DFT results

| Formula | System | Theory | ΔE_mix vs. isostructural 2D InGa₂Se₂S and 2D InAl₂Se₂S [meV atom⁻¹] |
|---|---|---|---|
| In₂AlGa₃Se₄S₂ | 2D sheet | PET-OMat-S (machine-learned potential) | -5.722 |